{"compound": "Na2Li2SrP2", "space_group": "R-3m, #166", "method": "PBEsol", "formation energy [eV per atom]": -0.69}
{"compound": "PbZn3Se4", "space_group": "P-43m, #215", "method": "r2SCAN", "formation energy [eV per atom]": -0.64}
{"compound": "ScInNb2S8", "space_group": "P2, #3", "method": "LDA", "formation energy [eV per atom]": -1.02}
{"compound": "Na3HgF6", "space_group": "R3, #146", "method": "r²SCAN+D3(BJ)-ATM", "formation energy [eV per atom]": -2.28}
{"compound": "TaNi2Si2", "space_group": "I4/mmm, #139", "method": "PBEsol", "formation energy [eV per atom]": -0.58}
{"compound": "Ba2ZnAl", "space_group": "P4/mmm, #123", "method": "PET-OMat-S (machine-learned potential)", "formation energy [eV per atom]": -0.10}
{"compound": "LuNi2Si2", "space_group": "I4/mmm", "method": "HSE06", "formation energy [eV per atom]": -0.85}
{"compound": "TaPt4", "space_group": "I4/m, #87", "method": "MS0", "remark": "doubtful: it includes the strain energy of another functional's geometry", "formation energy [eV per atom]": -0.59}
{"compound": "CaPtSi", "space_group": "P4/nmm, #129", "method": "SCAN", "formation energy [eV per atom]": -0.91}
{"compound": "B3N2P", "space_group": "I-4m2, #119", "method": "PET-MAD-S 1.6 (machine-learned potential)", "formation energy [eV per atom]": -0.60}
{"compound": "Li2PbGeTe3Se", "space_group": "Cm", "method": "r2SCAN", "formation energy [eV per atom]": -0.64}
{"compound": "LiAgSe", "space_group": "Cmme, #67", "method": "PET-OMat-S+D3(BJ) (machine-learned potential)", "formation energy [eV per atom]": -0.63}